First-principles data

| Formula | Space group | Functional | Remark | Formation energy [eV per atom] |
|---|---|---|---|---|
| CaCuBi | F-43m | BLYP | doubtful: it includes the strain energy of another functional's geometry | -0.5 |